Computed values

1. (2×1) O overlayer of 0.5 ML coverage on Mo(110), O in threefold hollows, one impact of a neutral 50 eV Ar atom, incident at 55° from the normal, on a line that passes 1.28 Å from O 1.1 Å above the top and 1.56 Å from Mo at the top, slab at 0 K, at the moment of the greatest force on the projectile: PBEsol on r2SCAN geometries (remark: not checked against measurements; one trajectory, not a mean) system potential energy measured from that of the unperturbed target and the free projectile 10.83 eV
2. rearranged form of amorphous Si3N4 with F and NH, one impact of a neutral 25 eV He atom, incident along the normal, aimed at a point 0.1 Å from the highest Si atom, on a line that passes 0.69 Å from F 0.6 Å above the top and 0.10 Å from Si 0.8 Å below the top, slab at 0 K, at the moment of the greatest force on the projectile: RPBE on r2SCAN geometries (remark: not checked against measurements; one trajectory, not a mean; a learned potential made the glass) system potential energy measured from that of the unperturbed target and the free projectile 11.72 eV